Simulation summary

Crystal  Space group  Case  Method  Remark  Substitution energy [eV]
orthorhombic CuO₂Sr  -  K replacing Sr (KSr), on 1 of 8 sublattice sites  r²SCAN  doubtful: it includes the strain energy of another functional's geometry  2.95
GeSe₂  -  Zr replacing Ge (ZrGe) in a sheet, on 1 of 12 sublattice sites  PET-OMAD-S (machine-learned potential)  -  -2.74
CHfNTi₃  #38  Zr replacing Hf (ZrHf), on 1 of 4 sublattice sites  GGA-PBEsol  -  0.15
MoN₂Ta  #143  Sn replacing Mo (SnMo) (site 2 of 3), on 1 of 9 sublattice sites  r2SCAN+SOC  doubtful: it includes the strain energy of another functional's geometry  3.34
ordered Ba₀.₅Sr₀.₅Si₂  #164  Ni replacing Si (NiSi) (site 1 of 2), on 1 of 16 sublattice sites  r²SCAN  -  -0.81
O₂Si  #155  Bi replacing Si (BiSi), on 1 of 9 sublattice sites  LAK  doubtful: it includes the strain energy of another functional's geometry  7.68
AlInO₆Sc₂  #146  Cd replacing Al (CdAl), on 1 of 4 sublattice sites  r2SCAN+rVV10  doubtful: it includes the strain energy of another functional's geometry  7.19
C₄Ti₃W  #166  Zr replacing Ti (ZrTi) (site 2 of 2), on 1 of 12 sublattice sites  GGA-PBE  -  0.50
ordered Al₀.₂₅In₀.₇₅N  #215  Fe replacing Al (FeAl), on 1 of 4 sublattice sites  DFT-LDA  doubtful: it includes the strain energy of another functional's geometry  3.78
BeCdSeTe  #156  Br replacing Te (BrTe), on 1 of 9 sublattice sites  GGA-PBE  doubtful  0.93
TaSi2  P3112  Mo substituting for Ta, 1 in 9  PET-OMat-S (machine-learned potential)  -  0.07
ordered Sn₀.₅Ge₀.₅O₂  #31  In replacing Sn (InSn), on 1 of 4 sublattice sites  DFT-LDA  doubtful: it includes the strain energy of another functional's geometry  1.95
BaIr₂P₂  #139  Ca replacing Ba (CaBa), on 1 of 5 sublattice sites  GGA-PBEsol  -  0.73
ordered Mg₀.₂₅Zn₀.₇₅O  #156  Cu replacing Mg (CuMg), on 1 of 4 sublattice sites  PW91  doubtful: it includes the strain energy of another functional's geometry  5.17
4H-SZn  #186  Ga replacing Zn (GaZn) (site 1 of 2), on 1 of 16 sublattice sites  GGA-PBE  doubtful: it includes the strain energy of another functional's geometry  1.59
Cd₃Se₃TeZn  #156  Sb replacing Te (SbTe), on 1 of 4 sublattice sites  revPBE  doubtful: it includes the strain energy of another functional's geometry  1.64
TaTi3Si4  Pmmm  Zr substituting for Ta, 1 in 4  vdW-DF-C09  doubtful: it includes the strain energy of another functional's geometry  -0.55
AlCdInO₄  #74  Cu replacing Cd (CuCd), on 1 of 4 sublattice sites  vdW-DF2  doubtful: it includes the strain energy of another functional's geometry  2.14
Au₂BiIn  #187  Cd replacing In (CdIn), on 1 of 8 sublattice sites  PET-OMat-S (machine-learned potential)  -  0.18
CaLiSb  #129  Sn replacing Sb (SnSb), ε_biaxial = +1%, strain plane (001) in the ordered-cell basis, doping level 1/8  PET-OMat-S+D3(BJ) (machine-learned potential)  -  1.33
KIF4  Fmmm  Se substituting for I, 1 in 4  AM05  doubtful: it includes the strain energy of another functional's geometry  0.20
CaF2-type NiSi₂  -  Co replacing Ni (CoNi), on 1 of 8 sublattice sites  DFT-LDA  -  -0.81
BaH2  Pnma  La substituting for Ba, 1 in 8  PET-OMat-S (machine-learned potential)  -  0.14
In4P2AsSb  P1  Ge substituting for Sb, 1 in 4  PET-OMat-S (machine-learned potential)  -  0.63
CHf₂In MAX phase  -  Si replacing C (SiC), on 1 of 8 sublattice sites  SevenNet-l3i5 (machine-learned potential)  -  2.01
gamma-InSe  #160  Ge replacing In (GeIn) (site 1 of 2), on 1 of 14 sublattice sites  PET-OMat-S+D3(BJ) (machine-learned potential)  -  1.04
MoS₂Se₂W  #164  Fe replacing W (FeW), on 1 of 6 sublattice sites  PBE+D3(BJ)  -  2.39
ScAlN2  R-3m  Zr substituting for Sc, under +2% of biaxial strain in the (0001) plane ({111} on the underlying cubic axes), 1 in 8  GGA-PBE  doubtful: it includes the strain energy of another functional's geometry  0.41
ordered ZnS₀.₅Se₀.₅  #115  Cl replacing S (ClS), on 1 of 8 sublattice sites  GGA-PBE  doubtful  1.28
ordered Mg₀.₅Cd₀.₅S  #160  As replacing S (AsS) (next to 1 Cd and 3 Mg), on 1 of 14 sublattice sites  PET-OMat-S (machine-learned potential)  -  2.82
demicheleite-(I) (BiIS)  -  Te replacing I (TeI), on 1 of 8 sublattice sites  MACE-MPA-0+D3(BJ) (machine-learned potential)  -  1.50
ordered Ta₀.₅Nb₀.₅N  #44  Hf replacing Ta (HfTa), on 1 of 9 sublattice sites  SevenNet-l3i5 (machine-learned potential)  -  -0.81